DFT results

## Rb$_{2}$NiCl$_{5}$ (I4mm)
DFT-PBEsol results
cell volume per atom: 28 Å^3/atom

## Y$_{2}$ZnAl (Amm2), neutral interstitial Y, 24-atom supercell, elemental reference states
DFT (r2SCAN) results
formation energy E$_{f}$: 2.3 eV

## Ti$_{3}$CuZn$_{2}$ (P4/mmm)
DFT (r2SCAN) results
DOS near E$_{F}$ (about ±0.2 eV): 1.106 states/eV per atom

## Ti$_{5}$In$_{2}$Bi (I4/mmm)
PBEsol+DMFT results
long-time d-shell moment in the paramagnet (maximum over sites): 0.268 Bohr magnetons
maximum short-time (τ = 0) d-shell moment: 1.690 Bohr magnetons
effective mass enhancement: 1.308

## Nb$_{4}$CrN$_{5}$ (I4/m)
PBEsol+DMFT results
long-time d-shell moment in the paramagnet (maximum over sites): 2.635 Bohr magnetons
maximum short-time (τ = 0) d-shell moment: 2.907 Bohr magnetons

## YPd$_{4}$P$_{2}$ (P4$_{2}$/mnm)
DFT-PBEsol results
DOS near E$_{F}$ (about ±0.4 eV): 0.573 states/eV per atom

## Li$_{8}$SnGeO$_{8}$ (Amm2)
hybrid DFT (HSE06) results
remark: doubtful: it includes the strain energy of another functional's geometry
E$_{mix}$ (ref. Li$_{4}$GeO$_{4}$ and Li$_{4}$SnO$_{4}$, both Cmcm): 4.566 meV atom⁻¹

## TiRh$_{3}$ (Pm-3m), Ge substituting for Ti, substituted fraction x = 1/8
MACE-MPA-0 (machine-learned potential) results
substitutional energy: 1.4 eV

## Hf$_{2}$VC$_{3}$(001) surface (I4/mmm), 13.3 Å thick film
PBEsol+DMFT results
long-time d-shell moment in the paramagnet (maximum over sites): 0.164 Bohr magnetons
maximum short-time (τ = 0) d-shell moment: 1.735 Bohr magnetons
effective mass enhancement: 1.145

## Au$_{8}$Cu (I4/mmm)
MACE-MPA-0 (machine-learned potential) results
min. optical phonon freq. at Γ (imag. as negative): 52.70 1/cm

## SrAuP (P2$_{1}$3), Y substituting for Sr, substituted fraction x = 1/8
r²SCAN+rVV10 results
remark: doubtful: it includes the strain energy of another functional's geometry
substitutional energy: 0.4 eV

## ZrAgAl (Cmcm), (010) surface, 8.0 Å film
DFT (r2SCAN) results
γ$_{surf}$: 1.5 J m⁻²

## YRuSb$_{2}$(100) surface (P4/nmm), 13.0 Å thick film
DFT-PBEsol results
γ$_{surf}$: 1.3 J m⁻²

## ordered Mg$_{0.5}$Cd$_{0.5}$Se (P3m1), P substituting for Se (site 5 of 6), substituted fraction x = 1/24
hybrid DFT (HSE06) results
calculated maximum gap around the Fermi energy: 1.049 eV
calculated energy gap between occupied and unoccupied states: 0.787 eV
M$_{tot}$ per cell: 1 Bohr magnetons
largest on-site spin moment: 0.464 Bohr magnetons

## Pd$_{2}$PtGe$_{2}$(100) surface (Cmc2$_{1}$), 5.7 Å thick film
DFT (r2SCAN) results
vacuum work function: 4.8 eV

## SnGeO3 (P21/c)
r²SCAN+rVV10 results
a-axis length: 6.875 angstrom
cell length b: 9.081 angstrom
cell parameter along the c axis: 5.799 angstrom
ρ$_{calc}$: 4.533 g/cm^3
⟨d$_{NN}$⟩: 1.833 angstrom
conventional unit cell angle β: 104.4 deg